Simulation summary

formula, space group, system, method, remark, result, measured
orthorhombic YTlBr4, Cmmm, +2.25% [001] uniaxial strain, GGA-PBEsol, -, unit-cell edge length a 10.13 Å; cell parameter along the b axis 10.38 Å; c-axis length 4.319 Å; density ρ 4.479 g/cm³; mean nearest-neighbour distance 2.837 Å; d_min(Br–first shell) 2.716 Å, -
trigonal Al2PSb, P3m1, -, r²SCAN, -, density ρ 3.471 g/cm³; mean nearest-neighbour distance 2.454 Å; unit-cell edge length a 4.101 Å; c-axis length 6.790 Å; average Al-site bond length (4 nearest neighbors) 2.528 Å, -
SrZrTe6, -, "2D form, both in-plane lattice constants changed by +3.6%", MACE-MPA-0 (machine-learned potential), -, strain energy 24.67 meV/atom; mean in-plane 2D stress (positive = tensile) 4.242 N/m, -
cubic Cu4Mg4AsP3, P-43m, -, r²SCAN, -, conduction-band effective mass 0.37 m₀, -
orthorhombic Hg4STe3, Pmm2, -, GGA-PBEsol, -, formation energy per atom -0.13 eV/atom, -
InScN2, P3m1, -, DFT-LDA, -, calculated minimum direct band gap 1.644 eV, -
monoclinic Ge2SiN4, Cc, -, DFT-LDA, -, conduction-band effective mass 0.33 m₀, -
trigonal LiCaGaAs2, P3m1, -, GGA-PBE, without LO-TO splitting, highest optical phonon frequency at Γ 370 cm^-1, -
ScGaAl2O6, Cm, -, GGA-PBEsol, -, V/N 9.9 A^3/atom, -
Co3In2Te2, R-3m, no spin, r²SCAN, -, density of states N(E) averaged over approximately EF ± 0.4 eV 0.859 states/eV per atom; relative energy (reference: run with ferromagnetic initial moments) 290.7 meV per Co atom, -
ThAu2, P6/mmm, at 3 GPa, MACE-MPA-0 (machine-learned potential), -, incompressibility 140 GPa, -
rhombohedral InAlS3, R3c, -, MACE-MPA-0 (machine-learned potential), -, G_VRH 31.63 GPa; aggregate Young's modulus Y (VRH) 83.91 GPa; elastic tensor component C11 136.7 GPa; elastic tensor component C12 69.39 GPa; elastic tensor component C13 47.99 GPa; elastic tensor component C33 125.8 GPa, -
orthorhombic TiSi2O6, C222, (001) plane strained biaxially by +2%, GGA-PBE, -, unit-cell edge length a 5.304 Å; cell parameter along the b axis 9.704 Å; c-axis length 5.725 Å; density ρ 2.255 g/cm³; mean nearest-neighbour distance 1.663 Å; d_min(Si–first shell) 1.641 Å, -
rhombohedral NiBr3, R-3, -, DFT-LDA, -, largest single-site spin moment (m_max) 0.620 μB, -
monoclinic Ba2SrTi3O9, Pm, (001) plane strained biaxially by +2.4%, r²SCAN, doubtful, calculated electronic band gap 2.23 eV, -
trigonal CoAgCu, P3m1, -, GGA-PBEsol, not the ground state, V/N 13.0 A^3/atom, -
ScInO3, R32, -1% biaxial strain in the (0001) plane, r²SCAN, -, strain along the (0001) plane normal 1.006 %, -
orthorhombic TaTi2CoSi4, Pmmm, -, MS2, -, density of states N(E) averaged over approximately EF ± 0.2 eV 0.756 states/eV per atom, -
trigonal WMoN2, P3m1, "(0001) plane strained biaxially by -4.5%, remaining dimensions unchanged", PET-OMat-S (machine-learned potential), -, strain energy 125.9 meV/atom; mean in-plane stress σ∥ (positive = tensile) -48.21 GPa, -
orthorhombic RuPdPtNi, Pmmm, same cell size and shape as RuCoPtNi, revPBE, -, density of states N(E) averaged over approximately EF ± 0.2 eV 1.312 states/eV per atom; mean Fermi velocity ⟨vF⟩ 3.329 10⁵ m/s; largest single-site spin moment (m_max) 0.000 μB, -
rhombohedral B2NP, R3m, -, GFN1-xTB (tight binding), -, calculated minimum direct band gap 1.303 eV, -
AlN, Fm-3m, -, PET-MAD-S 1.6 (machine-learned potential), -, G_VRH 202.0 GPa; aggregate Young's modulus Y (VRH) 468.8 GPa; elastic tensor component C11 388.4 GPa; elastic tensor component C12 150.7 GPa; elastic tensor component C44 288.3 GPa; ν_VRH 0.160, "AlN (P63mc): shear modulus 131 GPa (ceramic, average over several tests, plate impact tests), Young's modulus 310 GPa (ceramic, 99.8% pure), Poisson's ratio 0.25 (ceramic, 298 K)"
FeNi4, C2/m, +1.6% uniaxial strain along [100], GGA-PBE, -, density of states N(E) averaged over approximately EF ± 0.2 eV 1.272 states/eV per atom; spin polarization ratio near the Fermi energy -73.73 %; largest single-site spin moment (m_max) 2.716 μB; strain energy 2.370 meV/atom; σ_uniaxial (tensile > 0) 4.398 GPa, -
Sr3ZrHf2O9, P4/mmm, -, PET-MAD-S 1.6 (machine-learned potential), -, V/N 14.0 A^3/atom, -